{"compound": "Hg1 Rb1 Sb1", "space_group": "P6_3/mmc", "system": "type: half-Heusler", "method": "MS2", "energy difference (half-Heusler minus reference structure) [meV atom⁻¹]": 283}